Simulation summary

rhombohedral bismuth iron oxide, cobalt substitutional on iron, on 1 of 6 sublattice sites; vdW-DF-cx; total spin moment ms of the cell: 1 Bohr magnetons; maximum local spin moment: 3.722 Bohr magnetons
ordered Si1.5Ge1.5N4 (No. 6), selenium substitutional on nitrogen (site 2 of 8), 6.25% Se substitution; AM05; total spin moment ms of the cell: 1 Bohr magnetons; maximum local spin moment: 0.304 Bohr magnetons
ordered In0.5Ga0.5P (No. 156), cadmium substitutional on gallium (site 3 of 3), 11.1% Cd substitution; r2SCAN (remark: doubtful); total spin moment ms of the cell: 0.228 Bohr magnetons; maximum local spin moment: 0.020 Bohr magnetons
w-boron nitride, carbon substitutional on nitrogen, on 1 of 24 sublattice sites; SCAN (remark: doubtful); total spin moment ms of the cell: 0.333 Bohr magnetons; maximum local spin moment: 0.057 Bohr magnetons
yttrium indate (No. 155), phosphorus substitutional on oxygen (site 1 of 2), on 1 of 18 sublattice sites; PBE; total spin moment ms of the cell: 1 Bohr magnetons; maximum local spin moment: 0.442 Bohr magnetons
Mg4TeSe3 (P-43m), Bi substituting for Se, 1 in 12; LDA; total spin moment ms of the cell: 0.998 Bohr magnetons; maximum local spin moment: 0.211 Bohr magnetons
Zn2SnSiO6 (No. 14), gallium substitutional on silicon, on 1 of 4 sublattice sites; revTPSS; total spin moment ms of the cell: 0.941 Bohr magnetons; maximum local spin moment: 0.075 Bohr magnetons
BiIn3O6 (No. 146), lead substitutional on indium (site 3 of 3), on 1 of 9 sublattice sites; PBE; total spin moment ms of the cell: 0.992 Bohr magnetons; maximum local spin moment: 0.192 Bohr magnetons
HfZr2TiO8 (No. 35), neutral missing oxygen atom (site 2 of 4), simulation box of 24 atoms; PBEsol (remark: doubtful); total spin moment ms of the cell: 0.440 Bohr magnetons; maximum local spin moment: 0.055 Bohr magnetons
MnPd2Li (No. 225), bismuth substitutional on lithium, on 1 of 8 sublattice sites; r2SCAN (remark: doubtful); total spin moment ms of the cell: 36.99 Bohr magnetons
aurous bromide (No. 138), cadmium substitutional on gold, doped with 12.5% cadmium and biaxially strained by +1.2% in the (001) plane; PBE+D3(BJ) (remark: doubtful); total spin moment ms of the cell: 0.122 Bohr magnetons; maximum local spin moment: 0.028 Bohr magnetons
Ba2LaNbO6 (No. 12), neutral missing lanthanum atom, simulation box of 40 atoms; PBEsol; total spin moment ms of the cell: 3 Bohr magnetons; maximum local spin moment: 0.510 Bohr magnetons